First-principles data

formula & symmetry & system & theory & result \\
\hline
trigonal Al$_{6}$P$_{2}$AsSb$_{3}$ & P3m1, #156 & +1.5% biaxial strain in the (11-20) plane & optB88-vdW & volume 26.2 Å³ per atom \\
tetragonal Zn$_{2}$GeSiSb$_{4}$ & I$\bar{4}$, #82 & - & LDA & volume 26.9 Å³ per atom \\
monoclinic Sc$_{4}$Zr$_{2}$Pd$_{5}$Pt & C2/m, #12 & - & PBEsol & bulk modulus 131 GPa \\
rhombohedral Sc$_{2}$AsO & R$\bar{3}$m, #166 & - & PBEsol & volume 15.0 Å³ per atom \\